Simulation summary

Na2B2Se7 (C2/c)
functional: r2SCAN meta-GGA
first-neighbor distance r(B–Se): 2.04 Å
first-neighbor distance r(Na–Se): 3.04 Å

Ba4FeIr2O10 (Cmc21)
functional: r²SCAN+U
first-neighbor distance r(Fe–O): 1.84 Å
first-neighbor distance r(Ir–O): 1.94 Å
first-neighbor distance r(Ba–O): 2.56 Å

BaWF6 (C2/m)
functional: r²SCAN+U
first-neighbor distance r(W–F): 1.95 Å
first-neighbor distance r(Ba–F): 2.74 Å

NbCrB (Pnma)
functional: r2SCAN meta-GGA
first-neighbor distance r(Cr–B): 2.20 Å
first-neighbor distance r(Nb–B): 2.40 Å